Calculations on the (110) surface of monoclinic ZrO2 [P21/c] (7.3 Å film) with DFT-HSE06 yield an ionisation energy of 7.0 eV. With DFT-PBEsol, we obtain for Sb-site As in tetragonal AgCuSb [P4/nmm] (1/8 substitution) a density of electronic states g(E) within roughly 0.4 eV on either side of the Fermi level of 0.306 states/eV per atom. With DFT-r2SCAN, we obtain for a neutral B interstitial defect in rhombohedral Pt3Cu4 [R3] (28-site supercell) a density of electronic states g(E) within roughly 0.4 eV on either side of the Fermi level of 0.488 states/eV per atom. Calculations on a neutral P vacancy in CsNa2P [Pmmn] (32-atom cell) with DFT-HSE06 yield a calculated largest gap near EF of 0.760 eV and a calculated electronic gap between occupied and empty levels of 0.000 eV. In experiments on MgBi2O6 (P42/mnm), the optical gap is 1.61 eV (diffuse reflectance). Calculations on trirutile-type MgBi2O6 with DFT-HSE06 yield a calculated largest gap near EF of 1.044 eV and a calculated electronic gap between occupied and empty levels of 1.044 eV. With DFT-PBEsol, we obtain for a (100)-oriented surface of tetragonal USiS [P4/nmm] (9.3 Å slab) a density of electronic states g(E) within roughly 0.2 eV on either side of the Fermi level of 1.847 states/eV per atom, a spin polarization P close to the Fermi level of 62.64 % and a largest local magnetic moment (spin contribution) of 1.784 Bohr magnetons. With AM05, we obtain for As-site Si (site 3 of 6) in rhombohedral In2Al5As6Sb [R3m] (16.7% Si doping) (remark: doubtful) a net μ_spin per cell of 0.043 Bohr magnetons and a largest local magnetic moment (spin contribution) of 0.011 Bohr magnetons. With DFT-HSE06, we obtain for a (11-20)-oriented surface of rhombohedral CuIrS2 [R-3m] (7.1 Å slab) (remark: doubtful: it includes the strain energy of another functional's geometry) a surface energy γ of 1.1 J/m².